| Crystal | Space group | System | Functional | Remark | Result |
|---|---|---|---|---|---|
| WO₂Cl on W(110) | - | - | r2SCAN+rVV10//rev-vdW-DF2 | the same calculation in rev-vdW-DF2 missed its lab check | adsorption energy E_ads (negative = bound) -5.78 eV; energy of formation from W(s), HCl(g), H₂O(g) and H₂(g) -3.78 eV |
| bare Mo(110) | - | reaction Mo(CO)6 → Mo(CO)5* + CO* at a full inhibitor layer of 1,3-dimethylimidazol-2-ylidene (bound by IMe → C5H7N2* + ½ H2; 2.6 per nm²), 1.54 nm² cell, gas at 10 Pa | transition-state theory on r2SCAN+rVV10 | not checked against measurements; an unconfirmed saddle; the inhibitors move aside, over an unknown barrier; with estimated vibrations | Arrhenius activation energy of the surface reaction starting from the adsorbed state at 250 °C 1.41 eV; log10 of the attempt frequency for reaction from the adsorbed state in s⁻¹ at 250 °C 9.0; log10 of the first-order rate constant for reaction of the adsorbed species, in s⁻¹, at 250 °C -4.7; lg(k_rev/s⁻¹), T = 250 °C -10.4; log10 of the reactive uptake coefficient at 250 °C -16.6 |
| zincblende InAs | - | tin substituting for arsenic (Sn(As)) | hybrid DFT (HSE06) | a charge may not be stable; this method missed its lab check | upper limit of the stable charge-state range 1 e; lowest stable defect charge state -1 e |
| m-HfO₂ | - | nitrogen substituting for oxygen neighboring yttrium substituting for hafnium (N(O)–Y(Hf)), q = +4, 3-coordinate O site, point group C1 | RPBE at r2SCAN's lattice | - | average N–O bond length over 2 bonds to the defect N 1.283 angstrom |
| a single Rh adatom at an A step (with a square microfacet) of Ru(0001) | - | - | DFT (PBEsol) | - | step-foot site energy referenced to the terrace -1.170 eV |
| t-phase ZrO₂ (P42/nmc) with 6.25% Sc (cation-site basis) and 1.56% compensating O vacancies (O-site basis) | - | on a (111) polar-phase template at -1% epitaxial strain, in its own energetically favored orientation, one Zr₃₀Sc₂O₆₃ quasirandom configuration | DFT (r2SCAN) | the same calculation in r2SCAN+rVV10 missed its lab check | total energy difference with respect to the Pca2_1 ferroelectric film 10.0 meV per formula unit |
| H interstitial near where Al₂O₃ meets the (0001) face of GaN | - | 4.6 Å from interface 2 into the amorphous Al₂O₃ layer, N-polar GaN(000-1) in contact with a-Al₂O₃, +1 charge state bonded to 1 O, -1 charge state bonded to 1 Al | hybrid DFT (HSE06) | one site in one model; its depth differs with its charge; this method missed its lab check | Hubbard U of the defect level, U_eff, with q = 0 as the middle charge state -3.49 eV |
| InGaZnO₄ (amorphous, low density, 4.75 g/cm³) | - | O atom (neighbours Ga at 1.85 Å (which has 4 O), In at 2.20 Å (4 O), In at 2.22 Å (5 O), In at 2.32 Å (4 O); 2.76 Å from the defect) at an O vacancy holding one H (charge 0; as H on metal; the missing O was bonded to 1 In, 1 Ga and 1 Zn; nearest metals In at 1.7 Å, Zn at 2.2 Å, Zn at 3.2 Å, In at 3.4 Å and Ga at 3.4 Å) | LAK on r2SCAN geometries | a learned potential made the glass; this form is never the stable one in HSE06 | s-like net spin within the atom's PAW radius 0.006 electrons; atomic p spin population (PAW sphere) 0.045 electrons |
| interstitial oxygen in a stack of amorphous Al₂O₃ sandwiched between TaN(001) electrodes with 4.8 more O atoms per nm² | - | 2.0 Å from the terminating plane of the electrode at interface 2, density per area 8.0×10¹³ cm⁻² | LAK | one site in one model; the defect moves or rebonds away from this site; includes a wider rearrangement of the stack; not checked against measurements | formation energy at the metal gate Fermi level, chemical potential from O₂ molecules -3.13 eV |
| Pt2Si | I4/mmm | r2SCAN structure | DFT (PBEsol) | - | ballistic-limit conductance per cross-sectional area, current crossing the (001) plane 0.990 ×10¹⁵ S/m²; ballistic-limit conductance per cross-sectional area, current crossing the (100) plane 0.498 ×10¹⁵ S/m²; ballistic-limit conductance per cross-sectional area, current crossing the (110) plane 0.542 ×10¹⁵ S/m²; ballistic-limit conductance per cross-sectional area, current crossing the (101) plane 0.699 ×10¹⁵ S/m²; ballistic-limit conductance per cross-sectional area, current crossing the (111) plane 0.627 ×10¹⁵ S/m² |
| NH2 adsorbed on TiN(111), with a full layer of O in the places of the next N | - | coverage 1.08 per nm², intact | r2SCAN+rVV10 | an idealized termination; a bond of the surface opens | net charge of the adsorbed species by Bader partitioning -0.44 e; Φ(with adsorbate) − Φ(without adsorbate) -1.07 eV; adsorbate magnetic moment, Hirshfeld spin analysis, magnitude 0.00 μB |
| zincite (ZnO) | - | vacant oxygen site neighboring a hydrogen interstitial (Vac(O)–Hᵢ), net magnetization 0 μB (q = +3), 1 μB (q = +2), metastable geometry for q = +3 | DFT (r2SCAN) | one charge is never the lowest (negative U); the pair isn't bound at some charges; one vibration describes it poorly; such barriers missed their lab check, and real ones can be far lower | classical h⁺ capture barrier (CCD curve crossing, q_initial = +2) 0.15 eV |
| gas-phase reaction Nb(NEt2)5 → NbH(NEt2)4 + EtN=CHMe | - | - | PBE0-D3(BJ) | not checked against measurements | Δ‡H at 298 K (one step) 143.4 kJ/mol; entropy change from reactants to transition state at 298 K and 1 bar, one step -3 J/(mol K) |
| reaction Ru(acac)* → Ru* + acac* on Al-terminated RuAl(100) | - | acac: acetylacetonate | optB88-vdW//rev-vdW-DF2 | the same calculation in rev-vdW-DF2 missed its lab check; no saddle, and the path may rise further; the top lies below the separated reactants or products | maximum energy along the proposed reaction path, relative to the adsorbed reactant 0.22 eV |
| non-crystalline SiO₂ with 4.1 surface OH groups per square nanometer | - | reaction O-H* + CoCp2 → O-Co(C5H5)* + CpH (CoCp2 = bis(cyclopentadienyl)cobalt) at a full inhibitor layer of (dimethylamino)trimethylsilane (bound by SiMe3(NMe2) + H* → SiC3H9* + C2H7N; 2.8 per nm²), less one molecule per cell,, at a gas pressure of 10 Pa, in a 1.45 nm² simulation cell | transition-state theory on rev-vdW-DF2//r2SCAN+rVV10 | not checked against measurements; one patch of a glass that a learned potential made; the slab has a lower form; with estimated vibrations | log10(net TOF / s⁻¹) at 150 °C, without competing reactions -12.7; log10(net TOF / s⁻¹) at 250 °C, without competing reactions -10.6; log10(net TOF / s⁻¹) at 350 °C, without competing reactions -9.1 |
| one additional C atom incorporated in an amorphous Ta₂N matrix | - | averaged over cells, tunneling neglected | PBEsol + harmonic transition-state theory on rescaled r2SCAN geometries and vibrations | not checked against measurements; an unconverged hop may be higher; for H in metallic glasses such barriers are mostly above the measured ones; a learned potential made the glass; may be off by several orders of magnitude | log₁₀ D (D in m²/s) at 25 °C -50.1; log₁₀ D (D in m²/s) at 100 °C -41.4; log₁₀ D (D in m²/s) at 400 °C -25.8 |
| Co(PF₃) adsorbed on the Si-terminated CoSi₂(111) surface | - | - | rev-vdW-DF2 | - | shortest interfacial Co–Si bond, adsorbate Co to surface Si 2.28 angstrom; shortest Co(adsorbate)–Co(surface) bond length 2.59 angstrom; d(Co–P) in the adsorbate 2.06 angstrom; d(F–P) in the adsorbate 1.58 angstrom |
| hexagonal Li2 Pd1 | P6/mmm | r2SCAN-relaxed structure | r2SCAN with spin–orbit coupling + Boltzmann transport with a constant relaxation time | the same calculation in r2SCAN missed its lab check on Hall coefficients for a constant mean free path; the lattice has imaginary phonons at 295 K in one or more functionals; so anisotropic that a polycrystal's value can lie far from the mean | initial slope dρ_H/dB of the ordinary Hall resistivity for B ∥ a at 295 K (negative if electron-like) -1.01 ×10⁻¹⁰ m³/C; low-field ordinary Hall coeff. (295 K, B ∥ c, n-type negative) -0.405 ×10⁻¹⁰ m³/C; low-field ordinary Hall constant at 295 K, averaged over field directions (positive if hole-like) -0.807 ×10⁻¹⁰ m³/C |
| amorphous In-Ga oxide (In:Ga = 2:1) | - | In atom (bonded to 7 O; 2.66 Å from the defect) at an O vacancy holding two H (charge +2; as one H on metal and a hydroxyl; the missing O was bonded to 4 In; nearest metals In at 2.1 Å, In at 2.2 Å, In at 2.3 Å, In at 2.6 Å and In at 3.6 Å) | HSE06 on r2SCAN geometries | such values missed their lab check, which had only other elements; a learned potential made the glass; the sign means little, as η is near 1 | ¹¹⁵In quadrupolar coupling constant C_Q -300 MHz |
| indium zinc oxide (amorphous, 1 In per 5 Zn) | - | In atom (neighbours O at 2.11, 2.17, 2.23 and 2.30 Å; H at 1.74 Å; nearest metal Zn at 3.05 Å; 1.74 Å from the defect) at an O vacancy holding two H (charge 0; as two H on metals; the missing O was bonded to 3 In; nearest metals In at 2.0 Å, In at 2.3 Å, In at 2.8 Å, Zn at 3.5 Å and Zn at 3.6 Å) | r2SCAN ΔSCF | not checked against measurements; a learned potential made the glass | ΔBE(In 3d) relative to the In mean in the defect-free film 0.16 eV |
| reconstructed clean β-Ga₂O₃(010) surface after adsorption of 15.3 HCl molecules per nm² | - | surface unit cell of 1.37 nm² | r2SCAN+rVV10 | a rebuilt layer, which a real surface needn't reach | ⟨q_Bader⟩, added H, CN_O = 1 0.63 e; mean H-O bond length for added H bonded to 1 O 0.996 angstrom |
| LaNiO₃/t-KNbO₃ (P4mm)/LaNiO₃ (001) junction with NiO₂-terminated electrodes at zero bias (short circuit) | - | film: 17 cation layers, termination: KO, electrodes: LaNiO₃ (cubic perovskite) strained to the film, model: abrupt single-domain | LDA on r2SCAN+rVV10 geometries | the same calculation in HSE06 missed its lab check; sensitive to spin; carriers spilled into the film in r2SCAN+rVV10, so barriers and fields reflect a pinned band edge, not the interface | electron Schottky barrier height with polarization pointing away from the interface 1.68 eV; n-type Schottky barrier with polarisation pointing towards the interface 1.10 eV; p-type Schottky barrier with polarisation pointing away from the interface -0.16 eV; EF − EV at the interface that the polarisation points towards 0.42 eV |
| c-BN | - | carbon substituting for nitrogen neighboring oxygen substituting for nitrogen (C(N)–O(N)), energetically preferred configuration in each charge state | DD-r2SCAN | not checked against measurements | lowest principal elastic dipole moment at charge 0 (positive sign: defect expands the lattice) 4.9 eV; middle principal value of the elastic dipole tensor Pij at q = 0 (positive = expands the crystal) 5.2 eV; largest eigenvalue of the defect force-dipole tensor at charge 0 (positive when the defect expands the lattice) 6.9 eV |
| amorphous TiO2 with 4.1 OH per nm² | - | reaction O-H* + Hf(MeCp)2Me(OMe) → O-Hf(MeCp)2(OMe)* + CH4 (Hf(MeCp)2Me(OMe) = methoxo(methyl)bis(methylcyclopentadienyl)hafnium), 1.46 nm² cell, gas at 10 Pa | transition-state theory on optB88-vdW//r2SCAN+rVV10 | r2SCAN+rVV10 missed its lab check on sticking probabilities; one patch of a glass that a learned potential made | log10(net TOF / s⁻¹) at 150 °C, without competing reactions 4.1; log10(net TOF / s⁻¹) at 250 °C, without competing reactions 4.1; log10(net TOF / s⁻¹) at 350 °C, without competing reactions 4.0; log10(net TOF / s⁻¹) at 450 °C, without competing reactions 3.3 |
| diamond (C) | - | substitutional nitrogen (N(C)), q = +1, defect density 1×10²⁰ cm⁻³, without phonon-carrier scattering | PBEsol (partly with r2SCAN force constants) + T-matrix and Boltzmann transport | the same calculation in r2SCAN missed its lab check on dopants that give free carriers | phonon thermal conductivity kph at room temperature for a Casimir length of 20 nm 76.6 W/m·K; phonon thermal conductivity kph at room temperature for a Casimir length of 100 nm 289 W/m·K; phonon thermal conductivity kph at room temperature for a Casimir length of 1000 nm 985 W/m·K |
| interstitial O in amorphous Ga-Zn oxide (Ga:Zn = 2:1) | - | charge -2, as an oxide ion, with O bonded to Zn at 1.94 Å, Ga at 2.00 Å, Zn at 2.03 Å, Zn at 2.16 Å | DFT (r2SCAN) | a learned potential made the glass | ω_max of the defect (harmonic, host fixed) 500 1/cm; Bader partial charge on that oxygen -1.29 e |
| gas-phase dissociative ionization e⁻ + Me2C=CH2 → CH3C(CH)CH3⁺ (rearranged) + H + 2 e⁻ | - | parent molecule: isobutene | B2GP-PLYP-D3(BJ)//ωB97X-D3(BJ) | this method's mean absolute error is over its lab check's limit | 0 K thermochemical limit for the reaction 11.76 eV |
| gas-phase dissociation Sb(OEt)2⁺ → Sb(OEt)⁺ + OEt | - | - | ωB97M-V//ωB97X-D3(BJ) | not checked against measurements; a structure keeps a stray imaginary mode | ΔE_diss(0 K) 3.52 eV |
| hexagonal Bi1 Pd1 | P6₃/mmc | - | DFT (r2SCAN) | not checked against measurements | squared Drude plasma frequency (ħω_p)² along a 52.7 eV²; squared Drude plasma frequency (ħω_p)² along c 43.2 eV² |
| the reaction SiBr2CH3* → SiBrCH3* + Br* on Si-terminated tetragonal WSi2(112) | - | - | RPBE//rev-vdW-DF2 | not checked against measurements | reaction energy E_rxn, non-interacting separate adsorbates -0.26 eV |
| zincblende GeSi | - | gold substituting for silicon (Au(Si)), ordered structure, -1 charge state, defect concentration 1×10²⁰ cm⁻³, electron-phonon scattering neglected | HSE06 (partly with r2SCAN force constants) + T-matrix and Boltzmann transport | the same calculation in r2SCAN missed its lab check on dopants that give free carriers; rough, as its electronic state depends on the k-points; the real, disordered material conducts heat much less well; the force constants are rough | average inverse relaxation time for phonon-defect scattering at 0.5 THz (force-constant change ΔK only) 0.13 ns⁻¹; average inverse relaxation time for phonon-defect scattering at 1 THz (force-constant change ΔK only) 3.0 ns⁻¹; average inverse relaxation time for phonon-defect scattering at 1.5 THz (force-constant change ΔK only) 38 ns⁻¹; average inverse relaxation time for phonon-defect scattering at 2 THz (force-constant change ΔK only) 200 ns⁻¹; average inverse relaxation time for phonon-defect scattering at 3 THz (force-constant change ΔK only) 110 ns⁻¹; average inverse relaxation time for phonon-defect scattering at 4 THz (force-constant change ΔK only) 78 ns⁻¹ |
| β-Si₃N₄ | - | silicon-on-nitrogen antisite neighboring a vacant nitrogen site (Si(N)–Vac(N)), charge -1, spin 1/2, on the N site with 3 Si at a mean 1.74 Å and the N site with 3 Si at a mean 1.74 Å, about C1 symmetry, nucleus: Si with 3 N at 1.75 to 1.77 Å, with the most spin | DD-PBE0 on HSE06 geometries | this charge is never the stable one; the isotropic part lacks core polarization | ²⁹Si Fermi contact term -735 MHz; anisotropic ²⁹Si hyperfine constant b (A∥ = a + 2b) -40.8 MHz |